Calculated properties

## Sc3CoZn2 (space group P4/mmm), (110) surface, 9.0 Å film
PBEsol results
net spin moment: 0.00 μB per atom

## (010)-oriented Fe5Ni surface (space group C2/m), 14.6 Å thick layer
PBEsol results
remark: not the ground state; doubtful
net spin moment: 0.85 μB per atom

## CoPtNi2 (space group I-4m2)
PBEsol results
net spin moment: 0.85 μB per atom

## (100)-oriented CoPt3 surface (space group I4/mmm), 3.8 Å thick layer
PBEsol results
net spin moment: 0.81 μB per atom

## FeCoSi (space group P-3m1)
PBEsol results
net spin moment: 0.92 μB per atom

## Fe8Ni (space group I4/mmm)
r²SCAN results
net spin moment: 2.48 μB per atom

## (10-11)-oriented Fe3SnGe surface (space group R-3m), 17.0 Å thick layer
r²SCAN results
net spin moment: 1.49 μB per atom

## (110)-oriented Hf2CrRh surface (space group P4/mmm), 9.0 Å thick layer
r²SCAN results
net spin moment: 0.60 μB per atom

## NiAu2, slab cut parallel to the (001) plane, ~13 Å thick
HSE06 results
net spin moment: 0.33 μB per atom

## CrPS3Te (space group C2/m), 2D form, thickness of 2 layers
HISS results
net spin moment: 0.50 μB per atom

## Pt6Ni5P (space group Immm)
HSE12s results
net spin moment: 0.60 μB per atom

## Ni5O8 (space group C2/m)
r²SCAN results
remark: not the ground state
net spin moment: 0.31 μB per atom

## MnRh3Al4 (space group P4/mmm)
PBEsol results
net spin moment: 0.20 μB per atom

## (11-20)-oriented Eu2PBr surface (space group R-3m), 6.3 Å thick layer
r²SCAN results
net spin moment: 3.50 μB per atom

## TiRhCoSn (space group F-43m), (110) surface, 8.7 Å film
LDA results
remark: not the ground state
net spin moment: 0.00 μB per atom

## MnFe3Co2 (space group Cmmm), (100) surface, 7.9 Å film
PBEsol results
net spin moment: 2.22 μB per atom